Simulation summary

formula  space group  system  functional  energy of a vacancy of Ba with the RPA's correction [eV]
TiZr3Ba4O12  I4mm  neutral missing Ba atom  r2SCAN with the RPA's correction  9.72